Computed values

Mg2SrSi2O7 (space group #44) was studied in PBEsol, where its ΔE_f equals -2.81 eV/atom.
Within PET-OMAD-S (machine-learned potential), Cd5MgS4TeSe (space group Pm) is found to have a ΔE_f of -0.67 eV/atom.
Y4CNS2 (space group #10) was studied in r2SCAN, where its ΔE_f equals -1.89 eV/atom.
Within PBEsol, PtPdCs4H4 (space group #65) is found to have a ΔE_f of -0.28 eV/atom.
TiSiC2 (space group P-4m2) was studied in LDA, where its ΔE_f equals -0.01 eV/atom.
Within MACE-MPA-0 (machine-learned potential), Hf4C (space group #221) is found to have a ΔE_f of -0.30 eV/atom.
Mg2Hg3Zn3Se8 (space group P3m1) was studied in LDA (remark: doubtful: it includes the strain energy of another functional's geometry), where its ΔE_f equals -0.59 eV/atom.
SnAgPt2 (space group #225) was studied in SCAN, where its ΔE_f equals -0.22 eV/atom.
Within PBEsol, Ga2Cu2Y (space group #139) is found to have a ΔE_f of -0.44 eV/atom.
Within PET-OMat-S (machine-learned potential), ordered Zr1.5Ti0.5Pd (space group #38) is found to have a ΔE_f of -0.46 eV/atom.
Within HSE06, Rb2AgNbO4 (space group I-4) is found to have a ΔE_f of -1.88 eV/atom.
SnAg2H6 (space group #164) was studied in r2SCAN, where its ΔE_f equals 0.46 eV/atom.
AlIn2MgSr (space group #119) was studied in PBEsol+D3(BJ), where its ΔE_f equals -0.32 eV/atom.
Bi3AsSe3Te3 (space group #160) was studied in r2SCAN+D3(BJ), where its ΔE_f equals -0.27 eV/atom.
Within r2SCAN, V2NbTiN4 (space group #156) is found to have a ΔE_f of -1.31 eV/atom.
In3Ga3As2Bi4 (space group Pmm2) was studied in TPSS (remark: doubtful: it includes the strain energy of another functional's geometry), where its ΔE_f equals 0.02 eV/atom.
Within MS-PBEl, InGa5B2Sb8 (space group R3m) (remark: doubtful: it includes the strain energy of another functional's geometry) is found to have a ΔE_f of 0.13 eV/atom.
Within MS2, Cs2OsZnC6N6 (space group Fm-3m) is found to have a ΔE_f of -0.13 eV/atom.
AlBaF6 (space group #225) was studied in mBEEF, where its ΔE_f equals -3.38 eV/atom.
Within LDA, Hf2Mg3 (space group #166) is found to have a ΔE_f of 0.04 eV/atom.
Ba4CdTe5 (space group I4/mmm) was studied in r2SCAN, where its ΔE_f equals -1.69 eV/atom.
Within PBEsol, LiAuS (space group Cmcm) is found to have a ΔE_f of -0.65 eV/atom.
CaNiAgSi2 (space group I-4m2) was studied in PET-OMat-S (machine-learned potential), where its ΔE_f equals -0.38 eV/atom.
Within r2SCAN, AuNaF2 (space group #11) is found to have a ΔE_f of -1.74 eV/atom.
Within LDA, YGeTe (space group #129) is found to have a ΔE_f of -1.01 eV/atom.
MoZrSe4 (space group #187) was studied in rVV10, where its ΔE_f equals -0.80 eV/atom.
Within r2SCAN, AuIr2Sc4 (space group #166) is found to have a ΔE_f of -0.95 eV/atom.
Within LDA, Bi4Sb2S3 (space group #164) is found to have a ΔE_f of -0.18 eV/atom.
Within BLYP, BiLi4K2Sb (space group #25) is found to have a ΔE_f of -0.64 eV/atom.
Within r2SCAN, TaLaAs2 (space group #166) is found to have a ΔE_f of -1.01 eV/atom.
Within MACE-MPA-0 (machine-learned potential), Al4Cu2Rh (space group #139) is found to have a ΔE_f of -0.41 eV/atom.
Within r2SCAN+D3(BJ), AlNaCs2Br5F (space group #107) is found to have a ΔE_f of -2.15 eV/atom.